DFT results

With RPBE//rev-vdW-DF2, we obtain for HCOOH* → CHOH* + O* on Ru(10-15) precovered with 8.9 CO/nm² (supercell area of 1.35 nm²) (remark: the layer rearranges into a higher form than its reference, and a lower one may exist; the barrier may be too high, as the path starts above the reactants' lowest state; the search may have missed a lower arrangement of the layer; the reactant is unbound in this method, so this means little) an intrinsic activation energy of the surface step, from the adsorbed reactant of 1.77 eV.
With r²SCAN+rVV10, we obtain for the band of the scissor of GeH2 bonded to two Ge (one mode per cell) at the reacting site after the step Ge2H6(g) → Ge2H5* + H* (at the two atoms of one dimer (bare Si and bare Ge)) on otherwise hydrogen-saturated 2×1 silicon (001) surface (2.4 nm² surface cell) (remark: the product may have lower forms) a harm. freq. of 859 cm⁻¹ and a ν̃_harm with H replaced by ²H of 611 cm⁻¹.
With r²SCAN, we obtain for a recoiling O atom in HfO2 (monoclinic baddeleyite structure, axes a < b < c, β = 99°, bonded to 3 Hf, 192-atom cell at 0 K, kicked along [1 -0.98 0.34], 17° from pointing at a bonded neighbour, on a line that passes 0.6 Å from the Hf atom 2.0 Å ahead, one trajectory after a recoil of 42.8 eV) (remark: not checked against measurements; the pseudopotentials are a few % off in the closest collision) a trajectory maximum of E_pot − E_pot(perfect crystal) of 31.69 eV.
Calculations on a Zn atom (with a share of the trapped electrons; neighbours O at 2.02, 2.04 and 2.08 Å; nearest metal Ga at 2.56 Å; 1.73 Å from the defect) at an O vacancy (charge 0; the missing O was bonded to 1 Ga and 2 Zn; nearest metals Ga at 1.5 Å, Zn at 1.7 Å, Zn at 2.2 Å, Zn at 3.1 Å and Zn at 3.2 Å) in amorphous indium gallium zinc oxide with an atomic ratio of In:Ga:Zn = 1:1:4 with LAK ΔSCF on r²SCAN geometries (remark: not checked against measurements; a learned potential made the glass) yield a Zn 2p core-level shift (CLS) from the mean Zn binding energy in the pristine film of 0.13 eV.
Calculations on Sᵢ migration in cubic TiC (space group Fm-3m, no. 225) (kick-out configuration with S in place of C at the energy minimum, taken at the highest saddle for 3D migration, with 2 C and 2 Ti around S) with r²SCAN yield an energy ħω of the lower of the two S modes transverse to the diffusion path (frozen lattice) of 53 meV and an upper local-mode energy ħω_⊥ of sulfur transverse to the path (frozen host) of 82 meV.
Calculations on an In atom (bonded to 6 O; 2.59 Å from the defect) at interstitial H (charge +1; as a hydroxyl; nearest metals In at 2.5 Å, In at 2.6 Å, In at 2.7 Å, In at 2.8 Å and Zn at 2.9 Å) in non-crystalline In-Zn oxide of metal composition In:Zn = 5:1 with r²SCAN (remark: not checked against measurements; a learned potential made the glass; without the cell's charged background, about 0.2 eV higher per unit of positive charge; with the core hole its sign may differ) yield an initial-state indium 1s core-electron binding energy minus its mean value in the film without defects of -0.46 eV and an initial-state indium 1s core-electron binding energy minus that of the same atom without the defect of 0.06 eV.
With PBEsol + non-self-consistent spin-orbit coupling on rescaled r²SCAN geometries, we obtain for TaN (space group Fm-3m) (remark: not checked against measurements) a ballistic conductance per cross-sectional area of the bulk crystal for [1-10] transport at room temperature of 1.58 ×10¹⁵ S/m².
Calculations on Ir(acac)(CO)₂(ads) → Ir(CO)₂(ads) + acac(ads) on Ir(211) at a precoverage of 2.2 Si nm⁻² (1.82 nm² cell, acac: acetylacetonate) with rev-vdW-DF2 (remark: this method missed its lab check on clean surfaces' barriers; the saddle has no imaginary mode on a rigid slab) yield an intrinsic activation energy of the surface step, from the adsorbed reactant of 0.75 eV and an E_TS − E(gas-phase reactant) of -2.63 eV.
With r²SCAN on HSE06 geometries, we obtain for F on O's site next to N on O's site in Si2N2O (space group Cmc21) (charge +1, spin 1/2, about Cs symmetry, nucleus: Si with 4 N at 1.70 to 1.74 Å, 1.7 Å from the atom with the most spin, mean of 2 alike) (remark: the isotropic part lacks core polarization) a ²⁹Si isotropic hf coupling (A_xx + A_yy + A_zz)/3 of 33.6 MHz and an axial spin-dipolar term b of the ²⁹Si A-tensor (A∥ = a_iso + 2b) of -0.81 MHz.
With DD-r²SCAN, we obtain for the O_As defect in zincblende AlAs (space group F-43m, no. 216) (net spin moment: 1 μB for charge 0, 0 μB for charge -1) (remark: one vibration describes it poorly; such barriers missed their lab check, and real ones can be far lower) a classical electron capture barrier at charge 0 from the configuration coordinate diagram of 0.01 eV, a Marcus barrier for conduction-band electron capture by the 0 charge state of 0.00 eV and a non-radiative hole-capture barrier by Marcus theory, starting from charge state -1 of 0.19 eV.
With r²SCAN, we obtain for an O atom (neighbours Ga at 1.91 Å (which has 5 O), In at 2.00 Å (5 O), In at 2.11 Å (6 O); 2.51 Å from the defect) at interstitial H (charge -1; as H on metal; nearest metals In at 1.8 Å, In at 1.9 Å, In at 2.9 Å, In at 3.0 Å and Ga at 3.7 Å) in non-crystalline In-Ga oxide of metal composition In:Ga = 2:1 (remark: such values missed their lab check; a learned potential made the glass; usually not the lowest form at this charge; the sign means little, as η is near 1) a ¹⁷O C_Q of -4.55 MHz and an EFG asymmetry parameter η of 0.99.
Calculations on an O atom (neighbours Zn at 1.93 Å (which has 3 O), Zn at 2.01 Å (4 O), In at 2.18 Å (6 O), In at 2.20 Å (5 O); 2.59 Å from the defect) at an O vacancy (charge +2; the missing O was bonded to 3 In and 1 Zn; nearest metals In at 2.2 Å, Zn at 2.2 Å, In at 2.5 Å, In at 2.5 Å and Zn at 3.2 Å) in amorphous In-Zn oxide (In:Zn = 1:2) with HSE06 on r²SCAN geometries (remark: such values missed their lab check; a learned potential made the glass; includes a lasting rearrangement of the glass) yield a ¹⁷O C_Q of 3.48 MHz and an EFG asymmetry parameter η of 0.52.